{"formula": "NiAs-type PtBi", "sg": "P63/mmc", "xc": "RPBE", "remark": "not checked against measurements", "specific Sharvin conductance, (0001) plane [×10¹⁵ S/m²]": 0.669, "specific Sharvin conductance, (10-10) plane [×10¹⁵ S/m²]": 0.783, "specific Sharvin conductance, (11-20) plane [×10¹⁵ S/m²]": 0.799, "specific Sharvin conductance, (10-11) plane [×10¹⁵ S/m²]": 0.742, "average Sharvin conductance per unit area over all plane orientations [×10¹⁵ S/m²]": 0.738}